With PET-MAD-S 1.6 (machine-learned potential), we obtain for Hf2Y [R-3m] a lowest zone-center optical phonon frequency (negative if imaginary) of 72.65 cm⁻¹.

Calculations on Ga3NPSb [P3m1] with PET-MAD-S 1.6 (machine-learned potential) yield a lowest zone-center optical phonon frequency (negative if imaginary) of 53.80 cm⁻¹.